{"formula": "(010)-oriented monoclinic Ga2NP surface", "sg": "Cm, No. 8", "case": "5.3 Å thin film", "xc": "DFT-LDA", "computed smallest direct gap [eV]": 0.976}
{"formula": "PbZrO3", "sg": "P21/c", "case": "(010) surface, 11.1 Å film", "xc": "DFT (PBEsol)", "computed smallest direct gap [eV]": 2.850}